HSE gives Sc,W-codoped polar orthorhombic HfO$_{2}$ (Pca2₁) with 12.5% Sc and 6.25% W on the cation sites (unstressed, one Hf$_{26}$Sc$_{4}$W$_{2}$O$_{64}$ special quasi-random structure, single-domain, long axis labelled 1, positive 3 along the polarization relative to the fluorite parent phase) (remark: not checked against measurements) a d$_{33}$ of -2.2 pm/V, a d$_{31}$ of -8.2 pm/V, a d$_{32}$ of -1.5 pm/V, a d$_{15}$ of -7.2 pm/V, a d$_{24}$ of 4.4 pm/V and a film piezoelectric modulus d33,f under substrate clamping, along c of -4.17 pm/V.
r²SCAN gives polar orthorhombic (Pca21) HfO2 with Al on 3.12% of the cation sites, Sc on 3.12% of the cation sites and compensating vacancies on 1.56% of the O sites (stress-free, one quasi-random Hf30AlScO63 cell, single domain, axis 1 the long one and 3 along the polarization as counted from fluorite) (remark: not checked against measurements) a d$_{33}$ of -2.3 pm/V, a d$_{31}$ of -3.3 pm/V, a d$_{32}$ of -1.4 pm/V, a d$_{15}$ of -2.5 pm/V, a d$_{24}$ of 6.3 pm/V and a film piezoelectric modulus d33,f under substrate clamping, along c of -3.68 pm/V.
r²SCAN predicts that phosphorus-substituted GaN in the wurtzite structure at an anion-site concentration of 8.33% (unstrained single-domain Ga$_{48}$P$_{4}$N$_{44}$ supercell) (remark: the same calculation in r2SCAN+rVV10 missed its lab check) has a d$_{33}$ of 2.3 pm/V, a d$_{31}$ of -1.2 pm/V, a d$_{15}$ of -2.6 pm/V and a film piezoelectric modulus d33,f under substrate clamping, along c of 1.74 pm/V.
r²SCAN predicts that Ca-substituted wurtzite ZnS (33.3% cation-site substitution) (zero external stress, random alloy modelled by one Zn$_{32}$Ca$_{16}$S$_{48}$ SQS, no domain walls) (remark: not checked against measurements; uncertain, as one strain is very soft) has a d$_{33}$ of 30.3 pm/V, a d$_{31}$ of -11.8 pm/V and a d$_{15}$ of -14.0 pm/V.